Simulation summary

r2SCAN on r2SCAN+rVV10 geometries gives a free-standing (011) film of 8 cation layers cut from polar orthorhombic (Pca21) HfO2 (polar axis c, with 1 × (O replaced by N on the positive face and H⁺ added on the negative face) per 37 Å² cell) (remark: not checked against measurements; the bare film is only metastable) an energy change from the bare film (per pair of charges put on the faces, taking up NH3 and giving off H2O, negative if favorable) of 0.376 eV.

r2SCAN on r2SCAN+rVV10 geometries predicts that an unsupported 6-cation-layer Hf0.5Zr0.5O2 (110) slab cleaved from the tetragonal P42/nmc phase (indexing cell 3.6 × 3.6 × 5.2 Å, alternate-plane Hf/Zr order, substitution per face: 1 × (2 F for one O) per 26 Å²) (remark: not checked against measurements; the bare film is only metastable; it may have no barrier to the lower form; only metastable) has an energy change from the bare film (per O replaced by 2 F, taking up HF and giving off H2O, negative if favorable) of -2.725 eV.